- α-cristobalite SiO2(101) with 4.9 single silanols per nm², band of the rock of CH3 bonded to C (mixed with the O-C stretch of CH2 bonded to C and O; C-C stretch of CH3 bonded to C; the 2nd highest in wavenumber of 3 such; one mode per cell) at the reacting site after the step O-H* + Hf(OEt)4 → O-Hf(OEt)3* + EtOH, 1.6 nm² cell: r2SCAN+rVV10 (remark: the product may have lower forms) portion of the band attributable to the stated motion 56 %